{"formula": "In-Ga-Zn oxide (amorphous, 2:1:1 metal atomic ratio)", "case": "Zn atom (bonded to 3 O and 1 H; to 5 O without the defect; 1.88 Å from the defect) at an O vacancy holding two H (charge 0; as two H on metals; the missing O was bonded to 2 Ga and 1 Zn; nearest metals Ga at 1.9 Å, Zn at 1.9 Å, Ga at 2.2 Å, Ga at 2.8 Å and In at 3.6 Å)", "xc": "r2SCAN meta-GGA", "remark": "such values missed their lab check; a learned potential made the glass; includes a lasting rearrangement of the glass; the sign means little, as η is near 1", "C_Q(⁶⁷Zn) [MHz]": 32.6, "quadrupole asymmetry parameter η": 1}
{"formula": "ML NbOCl₂ (structure type: NbOI₂)", "case": "at -2% strain along the halogen-bridged axis with the other axis held, relaxed from a polar start", "xc": "GGA-PBEsol", "remark": "not checked against measurements", "lattice constant along the metal-oxygen chain axis [Å]": 3.868, "lattice constant along the halogen-bridged axis [Å]": 6.517, "thickness between the outermost atomic planes [Å]": 3.88, "metal dimerization (long minus short metal-metal distance across the halogen bridges) [Å]": 0.727, "in-plane 2D polarization [pC/m]": 151, "metal-ion effective charge averaged over its polar off-centering [e]": 10.1}